Mo-Co-Sn compound Mo₃Co₄Sn₂ (space group #164), +3.38% shear, axes [11̄00] and [0001] by r2SCAN => net magnetic moment 0.81 μB per atom
Ti3Fe2Pt (space group P4/mmm) by PET-OMat-S (machine-learned potential) => elastic constant C44 54.41 GPa, Poisson's ratio (Hill average) 0.338, longitudinal speed of sound in a polycrystal 5.478 km/s, transverse speed of sound in a polycrystal 2.708 km/s, elastic Debye temperature 376.9 K
lanthanum carbide (LaC₂) (space group #225) by HSE06 => formation energy 2.19 eV per atom [experiment: LaC2 (I4/mmm): formation enthalpy -17 kcal/mol (298 K)]
Cd3Zn5S4Se4 (space group P3m1) by LDA => mean electron effective mass 0.09 electron masses
Zr-Sc-Pt-Hg compound ZrSc₂Pt₃Hg₃ (space group #38) by vdW-DF3-opt1 (remark: doubtful: it includes the strain energy of another functional's geometry) => formation energy -0.72 eV per atom
CuAl5 (space group P-3m1) by PBEsol => computed band gap 0.00 eV
W3C2 (space group Cmcm) by LDA => density of states within about 0.2 eV of the Fermi level 0.328 states/eV per atom
nickel iridium germanide (NiIrGe₂) (space group #14) by r2SCAN => lattice constant a 6.851 Å, lattice constant b 6.117 Å, lattice constant c 5.528 Å, density 11.36 g/cm³, mean distance to the nearest neighbour 2.398 Å, β of the conventional cell 90.22 °
Sc5Pt4Li (space group P4/mmm) by r2SCAN => density of states within about 0.2 eV of the Fermi level 0.608 states/eV per atom
Co-Ni compound Co₇Ni₃ (space group #12) by PBEsol => density of states within about 0.2 eV of the Fermi level 1.052 states/eV per atom, spin polarisation near the Fermi level -70.33 %, largest spin moment on one atom 1.688 μB
YHCl2 (space group P63/mmc), -0.5% uniaxial strain along [1-100] by GLLB-SC => computed smallest direct gap 6.979 eV
Mg4Zn3O7 (space group R-3m), R-3m order with 43% unlike pairs by PBEsol => volume 9.5 Å³ per atom
As₂SiZr₆ (space group #189) by PET-OMAD-S (machine-learned potential) => formation energy -0.95 eV per atom
AsFe₄La₂N₂P (space group #38), ferromagnetic order by r2SCAN => density of states within about 0.4 eV of the Fermi level 0.712 states/eV per atom, spin polarisation near the Fermi level -27.38 %, largest spin moment on one atom 2.327 μB
ScPTe (space group P4/nmm) by PET-OMAD-S (machine-learned potential) => volume 21.5 Å³ per atom
B₃InP₂Sb₂ (space group #35) by r2SCAN+D3(BJ) => density of states within about 0.2 eV of the Fermi level 0.426 states/eV per atom